We ran r2SCAN+rVV10 on an α-In2Se3-type monolayer of AlInSe2Te (Se-Al-Te-In-Se from the bottom) (the polar form is the one with its fourfold metal below, in a form with sixfold metals and the middle anion off-centre, on the polar form's lattice) (remark: not checked against measurements) and found that its energy relative to the polar phase is -0.87 meV per 5-atom cell.
When 2D α-In2Se3-like GaInSe2Te with the bottom-to-top atomic sequence Se-Ga-Te-In-Se (polar form taken as the one with the 4-coordinated metal below, here a different polar stacking, AbBaC, at that form's lattice constant) is calculated with DFT (PBEsol) (remark: not checked against measurements; rough, as the gap is nearly or fully closed; the gap closes away from the polar form, so it's sensitive to the k-mesh), the energy relative to the polar phase is -0.21 meV per 5-atom cell.
When an α-In2Se3-type monolayer of Ga2SeTe2 (Se-Ga-Te-Ga-Te from the bottom) (the polar form is the one with its fourfold metal below, in a form with one fourfold metal, as in the polar form, but sheared, on the polar form's lattice) is calculated with DFT-LDA (remark: not checked against measurements; rough, as the gap is nearly or fully closed; the gap closes away from the polar form, so it's sensitive to the k-mesh), the energy relative to the polar phase is 6.34 meV per 5-atom cell.
We ran DFT (PBEsol) on α-In2Se3-type Al2SeTe2 QL, atomic order Se-Al-Te-Al-Te (bottom first) (relative to the polar form with its fourfold metal at the bottom, polarity-reversed form, own relaxed lattice) (remark: not checked against measurements; rough, as the gap is nearly or fully closed; the gap closes away from the polar form, so it's sensitive to the k-mesh) and found that its energy relative to the polar phase is 75.19 meV per 5-atom cell.
When α-In2Se3-type In2SSe2 QL, atomic order S-In-Se-In-Se (bottom first) (also polar but AbBaC-stacked, relaxed at its own lattice parameter, the polar form meaning the one with its fourfold metal underneath) is calculated with r2SCAN+rVV10 (remark: not checked against measurements), the energy relative to the polar phase is 3.49 meV per 5-atom cell.
When an α-In2Se3-type Al2O3 monolayer (in a form that is polar, but stacked as AbBaC, on its own relaxed lattice) is calculated with DFT-LDA (remark: not checked against measurements), the energy relative to the polar phase is 6.92 meV per 5-atom cell.
We ran DFT-LDA on an α-In2Se3-type monolayer of In2Se2Te (Se-In-Te-In-Se from the bottom) (in a form that is polar, but stacked as AbBaC, on its own relaxed lattice) (remark: not checked against measurements; rough, as the gap is nearly or fully closed; the gap closes away from the polar form, so it's sensitive to the k-mesh) and found that its energy relative to the polar phase is 7.29 meV per 5-atom cell.
We ran r2SCAN meta-GGA on 2D α-In2Se3-like AlGaSeTe2 with the bottom-to-top atomic sequence Te-Al-Se-Ga-Te (also polar but AbBaC-stacked, relaxed at its own lattice parameter, the polar form meaning the one with its fourfold metal underneath) (remark: not checked against measurements; the gap closes away from the polar form, so it's sensitive to the k-mesh; the polar form is unstable) and found that its energy relative to the polar phase is 8.74 meV per 5-atom cell.